1. RaNb2O6(001) (P2_1/c): r²SCAN adsorption energy of whole H2 in r2SCAN -0.09 eV
2. CaLaGa3O7 (P21): r²SCAN energy of formation -2.67 eV/atom
3. TaTc(110) (Pm-3m): BEEF-vdW, on RPBE's structures adsorption energy of H by BEEF-vdW -0.75 eV
4. AgGeSiP3 (Cm): r²SCAN density 4.15 g/cm³, energy above competing phases 23 meV/atom, cohesive energy 3.68 eV/atom
5. Cu5Sn2Te7 (C2): r²SCAN net moment 0.00 μB/atom
6. MoSi8As7S8 (P1): r2SCAN+rVV10 energy of formation -0.26 eV/atom
7. ZrTi3As2 (I4mm): r²SCAN energy of formation -1.00 eV/atom
8. 1T-PtS2 (P-3m1), neutral S vacancy, S-rich: r2SCANh defect formation energy 2.10 eV